We ran r²SCAN on Cs3Sc2Sb3 in P-62m and found that its volume is 47.6 Å³ per atom.
We ran r²SCAN on CsYZnF6 in Imma and found that its density is 3.98 g/cm³, its energy above competing phases is 53 meV/atom and its cohesive energy is 4.77 eV/atom.
We ran PBE on Rb2HfSe3 in Cmc21 and found that its formation energy is -1.36 eV per atom.
We ran r2SCAN+rVV10 on K2PdC2 in Fddd and found that its net magnetic moment is 0.00 μB per atom.
We ran r²SCAN on Li2PbO2 in Pm and found that its density is 6.04 g/cm³ and its cohesive energy is 3.98 eV/atom.
We ran r²SCAN on V3SbH in Ama2 and found that its density is 7.45 g/cm³, its energy above competing phases is 29 meV/atom, its cohesive energy is 4.03 eV/atom and its states at Fermi level is 0.54 per eV per atom.
When RhPdPb in Pnma is calculated with r²SCAN, the formation energy is -0.13 eV per atom.
We ran r²SCAN on Ir2Cu3Au3Be4 in P4/mmm and found that its shear modulus is 62 GPa and its Young's modulus is 167 GPa.
We ran r2SCAN+U on Na3CuFe2O6 in R-3m and found that its density is 4.47 g/cm³ and its energy above competing phases is 43 meV/atom.
When Cs2InBi in I41cd is calculated with HSE06, the calculated least direct gap is 0.87 eV.
When sodium hydrosulfide in P213 is calculated with r²SCAN, the volume is 17.2 Å³ per atom.
When Li2CuO2(O2) in C2/m is calculated with PBE, the net magnetic moment is 0.14 μB per atom.
When Li3GdRh5B in P2/m is calculated with r²SCAN, the largest atomic moment is 7.06 μB, the magnetisation is 0.51 T and the size of the spin polarisation at Fermi level is 16 %.
When monoclinic Cu2SiS3 is calculated with r²SCAN, the energy above competing phases is 6 meV/atom.
When YB2Se in I4/mmm is calculated with PBE, the density is 5.03 g/cm³, the energy above competing phases is 387 meV/atom, the cohesive energy is 5.49 eV/atom and the states at Fermi level is 0.54 per eV per atom.
When Pb3(CO3)2F2 in C2/m is calculated with HSE06, the calculated band gap is 4.79 eV.